Calculations on MgSb2 (#71) with r²SCAN+rVV10 yield a minimum magnesium–antimony bond distance d_min of 2.98 Å and a closest Sb–Sb contact distance of 2.98 Å.

Calculations on La2ScSn2 (P4/mbm) with DFT (r2SCAN) yield a closest Sn–Sn contact distance of 2.98 Å, a minimum scandium–tin bond distance d_min of 3.12 Å and a minimum lanthanum–tin bond distance d_min of 3.25 Å.

With r²SCAN+rVV10, we obtain for Na2MgHf2Te6 (C2/m) a minimum hafnium–tellurium bond distance d_min of 2.89 Å, a minimum magnesium–tellurium bond distance d_min of 2.96 Å and a minimum sodium–tellurium bond distance d_min of 3.15 Å.

With r²SCAN+U, we obtain for Ni2Ti3V(PO4)6 (#1) a minimum phosphorus–oxygen bond distance d_min of 1.50 Å, a minimum titanium–oxygen bond distance d_min of 1.86 Å, a minimum vanadium–oxygen bond distance d_min of 1.94 Å and a minimum nickel–oxygen bond distance d_min of 2.10 Å.

With DFT (r2SCAN), we obtain for MoNi12In3 (#123) a minimum molybdenum–nickel bond distance d_min of 2.50 Å, a closest Ni–Ni contact distance of 2.50 Å and a minimum nickel–indium bond distance d_min of 2.59 Å.

Calculations on Sr2AgTcO6 (#14) with DFT (r2SCAN) yield a minimum technetium–oxygen bond distance d_min of 1.88 Å, a minimum silver–oxygen bond distance d_min of 2.26 Å and a minimum strontium–oxygen bond distance d_min of 2.46 Å.

With r²SCAN+rVV10, we obtain for Cs2Pu3S6 (C2/m) a minimum plutonium–sulfur bond distance d_min of 2.75 Å and a minimum cesium–sulfur bond distance d_min of 3.51 Å.

With r²SCAN+U, we obtain for KGaPu2Cl8 (P2/m) a minimum plutonium–chlorine bond distance d_min of 2.67 Å, a minimum gallium–chlorine bond distance d_min of 2.94 Å and a minimum potassium–chlorine bond distance d_min of 3.05 Å.

With DFT (r2SCAN), we obtain for MnNiPt3 (#63) a minimum manganese–platinum bond distance d_min of 2.64 Å and a minimum nickel–platinum bond distance d_min of 2.64 Å.

Calculations on TiGeO3 (#148) with r²SCAN+U+rVV10 yield a minimum titanium–oxygen bond distance d_min of 1.92 Å and a minimum germanium–oxygen bond distance d_min of 1.95 Å.

With r²SCAN+U, we obtain for Ac2CoFeO6 (#123) a minimum cobalt–oxygen bond distance d_min of 1.93 Å, a minimum iron–oxygen bond distance d_min of 1.97 Å and a minimum actinium–oxygen bond distance d_min of 2.77 Å.

Calculations on FeRh5Zn2 (#139) with DFT (r2SCAN) yield a minimum rhodium–zinc bond distance d_min of 2.62 Å, a minimum iron–rhodium bond distance d_min of 2.64 Å and a closest Rh–Rh contact distance of 2.64 Å.